Simulation summary

Within rev-vdW-DF2, the Pd adatom defect in free-standing monolayer GaS (remark: the same atoms are lower as another defect; an unsure charge correction; such values missed their lab check) is found to have a (−1/−2) level relative to the valence band maximum of 2.84 eV, a (−1/−2) level's depth below the conduction band minimum of -0.41 eV and a Fermi-level position of the -1/-2 charge-state transition, with the vacuum level as zero of -3.60 eV. Within r²SCAN+rVV10 with HSE06 band edges, Mo-site Er (Er_Mo) in 3R-MoS2 (R3m) (remark: the carriers may be the host's own; this method missed its lab check; 4f levels left out) is found to have a (−1/−2) level relative to the valence band maximum of 0.82 eV and a (−1/−2) level's depth below the conduction band minimum of 0.60 eV.